According to r2SCAN meta-GGA, BaSb2B2O7 in R32 has a wavenumber of the most intense infrared band of 842 cm-1, an intensity of the strongest IR band of 6402 km/mol, a total integrated IR intensity of 10823 km/mol and a highest polar longitudinal optical phonon frequency of 1048 cm-1. At the r2SCAN meta-GGA level, CaIn2O4 in Pnma, #62 shows a wavenumber of the most intense infrared band of 300 cm-1, an intensity of the strongest IR band of 946 km/mol, a total integrated IR intensity of 4709 km/mol and a highest polar longitudinal optical phonon frequency of 660 cm-1. At the r2SCAN and HSE06 level, Ca4GdO(BO3)3 in Cm, #8 shows a wavenumber of the most intense infrared band of 1257 cm-1, an intensity of the strongest IR band of 3197 km/mol, a total integrated IR intensity of 13450 km/mol and a highest polar longitudinal optical phonon frequency of 1363 cm-1. At the r2SCAN meta-GGA level, K2C2O4 in Pbam, #55 shows a wavenumber of the most intense infrared band of 1653 cm-1, an intensity of the strongest IR band of 1312 km/mol, a total integrated IR intensity of 3074 km/mol and a highest polar longitudinal optical phonon frequency of 1724 cm-1.